Formula  Symmetry  System  Method  Remark  Result
La2Ti2SiO9  C2/m  Nb on Ti's site, site 4i at 0.42 0 0.55, in the growth that favours it most  r2SCAN with HSE06 band edges  further charges may be stable  ΔE$_{f}$(q = +1) with the Fermi energy at the VBM -3.82 eV
trigonal InGaIrO$_{6}$  P$\bar{3}$1c  -  DFT-r2SCAN  -  magnetization M 0.0 Bohr magnetons per atom
trigonal SrAg$_{2}$Se$_{2}$  P$\bar{3}$m1  -  GW (G0W0 from r2SCAN)  -  computed direct gap E$_{g}$^dir 1.80 eV; computed band gap with SOC 1.71 eV; computed smallest same-k valence-to-conduction gap with SOC 1.71 eV
tetragonal MnIrPdAl  I$\bar{4}$m2  193Ir Mössbauer spectrum  DFT-r2SCAN  -  quadrupolar splitting for Ir 1.72 mm/s; EFG V$_{zz}$ (Ir) 11.1 ×10²¹ V/m²; (V$_{xx}$ − V$_{yy}$)/V$_{zz}$ at the Ir site 0.00
CsCaP3O9  Pnma  at 300 K  DFT-r2SCAN  -  lattice thermal conductivity (k$_{L}$) 0.82 W/m-K; lattice thermal conductivity κ$_{pure}$ of isotopically pure material 0.82 W/m-K; lattice thermal conductivity including grain-boundary scattering (100 nm grains) 0.75 W/m-K; thermal diffusivity due to phonons 0.52 mm²/s; anharmonic phonon linewidth as a percentage of phonon frequency (weighted by heat capacity) 3.2
hexagonal Tl$_{3}$AgI$_{5}$  P$\bar{6}$2c  -  r2SCAN+rVV10 shifted to the HSE06 gap  -  index of refraction at 589 nm 2.57
Sc4Rh2AuIn  R-3m  -  DFT-r2SCAN  -  EFG V$_{zz}$ (Au) 3.57 ×10²¹ V/m²; (V$_{xx}$ − V$_{yy}$)/V$_{zz}$ at the Au site 0.00; unsigned quadrupole coupling constant (QCC) of Au 47.3 MHz; highest zero-field quadrupole resonance frequency of the Au nuclei 23.6 MHz
MgScGaO4  Imma  V on Mg's site, in the growth that favours it most  r2SCAN with HSE06 band edges  -  defect formation energy at mid-gap -0.97 eV
monoclinic manganese thiochromite (MnCr$_{2}$S$_{4}$)  C2/m  -  r2SCAN+SOC  -  Mn orbital moment for magnetization along the b axis 0.006 Bohr magnetons; Cr orbital moment for magnetization along the b axis -0.016 Bohr magnetons; orbital contribution to the Mn magnetic moment with spins oriented along [−0.15 0 1] 0.007 Bohr magnetons; orbital contribution to the Cr magnetic moment with spins oriented along [−0.15 0 1] -0.015 Bohr magnetons
rhombohedral GaNb$_{3}$(PO$_{4}$)$_{6}$  R3  at a temperature of 300 K  DFT-r2SCAN  -  a-axis phonon thermal conductivity κ$_{ph}$ 1.9 W/m-K; b-direction phonon thermal conductivity k$_{ph}$ 1.9 W/m-K; κ$_{lat}$ (c axis) 1.6 W/m-K
orthorhombic SrCoO$_{2}$Br  Cmcm  -  r2SCAN+SOC  -  magnetocrystalline anisotropy constant 0.016 MJ/m³; magnetocrystalline anisotropy energy 0.0096 meV per magnetic atom
Cs3IrCl7  P4/mbm  -  r2SCAN+rVV10  -  EFG V$_{zz}$ (Ir) -40.7 ×10²¹ V/m²; (V$_{xx}$ − V$_{yy}$)/V$_{zz}$ at the Ir site 0.00; unsigned quadrupole coupling constant (QCC) of Ir 802 MHz; highest zero-field quadrupole resonance frequency of the Ir nuclei 401 MHz
orthorhombic FeGeOSe  Pca2$_{1}$  -  DFT-r2SCAN  -  AFM ordering temperature (T$_{N}$) 199 K; molecular-field ordering temperature 388 K
monoclinic vanadyl molybdate (VMoO$_{5}$)  Cm  -  DFT-r2SCAN  -  AFM ordering temperature (T$_{N}$) 32 K
trigonal Cs$_{2}$GdYO$_{4}$  P$\bar{3}$m1  -  r2SCAN+SOC  -  magnetocrystalline anisotropy constant 0.035 MJ/m³; magnetocrystalline anisotropy energy 0.032 meV per magnetic atom
tetragonal HfAuGa$_{2}$  P4/mmm  -  DFT-r2SCAN  -  energy above hull (E$_{hull}$) 19 meV atom⁻¹
CrTi2O5  P-1  -  DFT-r2SCAN  -  Curie-Weiss temperature θ$_{CW}$ -17 K
orthorhombic Nb$_{12}$AuSn$_{3}$  Pmmm  197Au Mössbauer spectrum  DFT-r2SCAN  -  quadrupolar splitting for Au 0.54 mm/s; EFG V$_{zz}$ (Au) 5.09 ×10²¹ V/m²; (V$_{xx}$ − V$_{yy}$)/V$_{zz}$ at the Au site 0.14
orthorhombic LaIn$_{2}$  Imma  In and La on each other's sites, charge: 0  DFT-r2SCAN  -  swap energy ΔE$_{swap}$ for two nearby atoms 2.39 eV
Ba2Ni2Ga  R-3m  -  r2SCAN+rVV10  -  number of electrons outside the atoms per formula unit 0.10
rhombohedral BiScTe$_{3}$  R3m  electrons  HSE06+SOC  -  S (600 K, doping 1e+18 cm⁻³) -6 uV/K
rhombohedral Sc$_{2}$SnN  R$\bar{3}$m  -  DFT-r2SCAN  -  T$_{vis}$ of a 10 nm film 30 %
K3MnIn3Br8  R-3m  -  r2SCAN+SOC  -  orbital contribution to the Mn magnetic moment with spins oriented along the c axis 0.012 Bohr magnetons; orbital contribution to the Mn magnetic moment with spins oriented along the a axis 0.013 Bohr magnetons
trigonal Sn$_{2}$TeS$_{6}$  P$\bar{3}$1m  -  r2SCAN+rVV10 and r2SCAN  -  polaron mass for electrons 0.88 m0; hole effective mass including the polaron correction 1.9 m0
Mg2NF  I41/amd  C on N's site  r2SCAN with HSE06 band edges  further charges may be stable  PL band width W(300 K) for electron capture by the 0 state 0.61 eV
tetragonal SrMg$_{2}$AuZn  I4mm  197Au Mössbauer spectrum  DFT-r2SCAN  -  quadrupolar splitting for Au -1.57 mm/s; EFG V$_{zz}$ (Au) -14.8 ×10²¹ V/m²; (V$_{xx}$ − V$_{yy}$)/V$_{zz}$ at the Au site 0.00
monoclinic CaAg$_{2}$RhF$_{8}$  P2/m  -  DFT-r2SCAN  -  quadratic spin-wave dispersion coefficient 191 meV Å²; exchange constant A 0.46 pJ/m
LaAuZn2Ga  Imm2  -  DFT-r2SCAN  -  EFG V$_{zz}$ (Au) 6.87 ×10²¹ V/m²; (V$_{xx}$ − V$_{yy}$)/V$_{zz}$ at the Au site 0.15
triclinic HgGaCl  P$\bar{1}$  -  r2SCAN+rVV10  -  energy above hull (E$_{hull}$) 123 meV atom⁻¹; D(E$_{F}$) 0.06 per eV per atom; bare electronic specific heat coefficient γ 0.45 mJ/(mol K²)
BaAuInSn2  I4mm  197Au Mössbauer spectrum  DFT-r2SCAN  -  quadrupolar splitting for Au -0.66 mm/s; EFG V$_{zz}$ (Au) -6.20 ×10²¹ V/m²; (V$_{xx}$ − V$_{yy}$)/V$_{zz}$ at the Au site 0.00
monoclinic BaBe(PO$_{4}$)F  Cc  -  DFT-r2SCAN  -  square root of the a-axis mean-square displacement of Ba at 298 K 0.089 Å; r.m.s. amplitude of vibration of barium parallel to the b axis at 298 K 0.094 Å; root mean square atomic displacement (Ba, ∥ c, 298 K) 0.102 Å; square root of the a-axis mean-square displacement of Be at 298 K 0.087 Å; r.m.s. amplitude of vibration of beryllium parallel to the b axis at 298 K 0.088 Å; root mean square atomic displacement (Be, ∥ c, 298 K) 0.081 Å
orthorhombic CrPd$_{3}$Au$_{4}$  Immm  -  r2SCAN+SOC  -  magnetocrystalline anisotropy constant 0.30 MJ/m³; magnetocrystalline anisotropy energy 0.24 meV per magnetic atom